Within DD-r²SCANH with spin-orbit coupling, Tl2TeCl6 (space group P2_1/c, #14) is found to have an excess of the least direct gap over the band gap by DD-r2SCANH of 0.14 eV.
defect chalcopyrite zinc indium telluride was studied in DD-r²SCANH with spin-orbit coupling, where its excess of the least direct gap over the band gap by DD-r2SCANH equals 0.00 eV.
silver metaantimonate (space group C2/m, #12) was studied in DD-r²SCANH with spin-orbit coupling, where its excess of the least direct gap over the band gap by DD-r2SCANH equals 0.00 eV.
Within DD-r²SCANH, calcium dichloride (space group P-62m, #189) is found to have an excess of the least direct gap over the band gap by DD-r2SCANH of 0.06 eV.
mercury(II) bromide (space group Pnma, #62) was studied in DD-r²SCANH with spin-orbit coupling, where its excess of the least direct gap over the band gap by DD-r2SCANH equals 0.00 eV.
WLi2Se4 (space group I-42m, #121) was studied in DD-r²SCANH with spin-orbit coupling, where its excess of the least direct gap over the band gap by DD-r2SCANH equals 0.38 eV.
Within DD-r²SCANH with spin-orbit coupling, SrBeO2 (space group I-42d) is found to have an excess of the least direct gap over the band gap by DD-r2SCANH of 0.16 eV.
Within DD-r²SCANH, NaKC2 (space group Pnma, #62) is found to have an excess of the least direct gap over the band gap by DD-r2SCANH of 0.05 eV.
Within DD-r²SCANH with spin-orbit coupling, LuTeF (space group Pnma, #62) is found to have an excess of the least direct gap over the band gap by DD-r2SCANH of 0.37 eV.
Within DD-r²SCANH with spin-orbit coupling, copper(I) tetrathiophosphate (space group Pmn2_1, #31) is found to have an excess of the least direct gap over the band gap by DD-r2SCANH of 0.09 eV.
MgTe2O5 (space group Pbcn, #60) was studied in DD-r²SCANH with spin-orbit coupling, where its excess of the least direct gap over the band gap by DD-r2SCANH equals 0.00 eV.
Within DD-r²SCANH with spin-orbit coupling, K2SrO4 (space group P6_3/mmc, #194) is found to have an excess of the least direct gap over the band gap by DD-r2SCANH of 0.24 eV.
Cs2GeI4 (space group Fmm2, #42) was studied in DD-r²SCANH with spin-orbit coupling, where its excess of the least direct gap over the band gap by DD-r2SCANH equals 0.00 eV.
CaSrRbCl5 (space group Ima2, #46) was studied in DD-r²SCANH with spin-orbit coupling, where its excess of the least direct gap over the band gap by DD-r2SCANH equals 0.02 eV.
Re2HgO8 (space group P-3, #147) was studied in DD-r²SCANH with spin-orbit coupling, where its excess of the least direct gap over the band gap by DD-r2SCANH equals 0.13 eV.
Within DD-r²SCANH with spin-orbit coupling, TaMg2N3 (space group C2/m, #12) is found to have an excess of the least direct gap over the band gap by DD-r2SCANH of 0.43 eV.